Simulation summary

We ran GGA-PBEsol on Sr2PdIn2 (C2/m) and found that its lowest optical phonon at the zone centre (negative if imaginary) is 48.05 cm⁻¹.
When TaRuCoZn (F-43m) is calculated with GGA-PBEsol, the lowest optical phonon at the zone centre (negative if imaginary) is 174.9 cm⁻¹.
When Hf2ZnC (R-3m) is calculated with PET-MAD-S 1.6 (machine-learned potential), the lowest optical phonon at the zone centre (negative if imaginary) is 103.2 cm⁻¹.
When Nb3WMo2 (Cmmm) is calculated with GGA-PBEsol, the lowest optical phonon at the zone centre (negative if imaginary) is 120.3 cm⁻¹.
When TaIr8 (I4/mmm) is calculated with SevenNet-l3i5 (machine-learned potential), the lowest optical phonon at the zone centre (negative if imaginary) is 85.75 cm⁻¹.
When Sr2ZnPBi (P21/m) is calculated with SevenNet-0+D3(BJ) (machine-learned potential), the lowest optical phonon at the zone centre (negative if imaginary) is 30.98 cm⁻¹.
We ran PET-OMat-S (machine-learned potential) on ScGeTe (P4/nmm) and found that its lowest optical phonon at the zone centre (negative if imaginary) is 84.37 cm⁻¹.
When V2MoCr (P4/mmm) is calculated with GGA-PBEsol, the lowest optical phonon at the zone centre (negative if imaginary) is 160.4 cm⁻¹.
We ran GGA-PBEsol on Pt8Ga (I4/mmm) and found that its lowest optical phonon at the zone centre (negative if imaginary) is 84.56 cm⁻¹.
We ran MEAM (force field) on Pt5Cu7 (C2/m) and found that its lowest optical phonon at the zone centre (negative if imaginary) is 78.08 cm⁻¹.
We ran EAM (force field) on FePtPdNi (I-4m2) and found that its lowest optical phonon at the zone centre (negative if imaginary) is 111.4 cm⁻¹.
When CoPt3Ni2 (Cmmm) is calculated with EAM (force field), the lowest optical phonon at the zone centre (negative if imaginary) is 71.96 cm⁻¹.
When Pt3Cu4Al (R3m) is calculated with GGA-PBEsol, the lowest optical phonon at the zone centre (negative if imaginary) is 31.78 cm⁻¹.
When Y5Bi4S (I4/m) is calculated with PET-OMat-S (machine-learned potential), the lowest optical phonon at the zone centre (negative if imaginary) is -25.51 cm⁻¹.
When CdZn4Te5 (Cm) is calculated with GGA-PBEsol, the lowest optical phonon at the zone centre (negative if imaginary) is 36.96 cm⁻¹.
When Ti4Nb3 (I4/mmm) is calculated with MACE-MPA-0 (machine-learned potential) (remark: doubtful: it relaxed to a cell whose proportions differ from the given one's by over 8%), the lowest optical phonon at the zone centre (negative if imaginary) is 56.01 cm⁻¹.
When LaGaSbBi (C2221) is calculated with PET-OMat-S (machine-learned potential), the lowest optical phonon at the zone centre (negative if imaginary) is 32.04 cm⁻¹.
We ran GGA-PBEsol on SrCa3Ge2 (Pmc21) and found that its lowest optical phonon at the zone centre (negative if imaginary) is 72.74 cm⁻¹.
We ran GGA-PBEsol on stannite Ag2CdGeSe4 (I-42m) and found that its lowest optical phonon at the zone centre (negative if imaginary) is 26.20 cm⁻¹.
We ran PET-OMat-S (machine-learned potential) on SrFeRhAs2 (I-4m2) and found that its lowest optical phonon at the zone centre (negative if imaginary) is 94.94 cm⁻¹.
We ran GGA-PBEsol on double perovskite LiLa2NbO6 and found that its lowest optical phonon at the zone centre (negative if imaginary) is 69.00 cm⁻¹.
We ran PET-OMAD-S (machine-learned potential) on Y3PtZn2 (P-3m1) and found that its lowest optical phonon at the zone centre (negative if imaginary) is 54.90 cm⁻¹.
We ran GGA-PBEsol on V2RhC (P63/mmc) and found that its lowest optical phonon at the zone centre (negative if imaginary) is 76.61 cm⁻¹.
When TaWMo4Al2 (R-3m) is calculated with EAM (force field), the lowest optical phonon at the zone centre (negative if imaginary) is 91.15 cm⁻¹.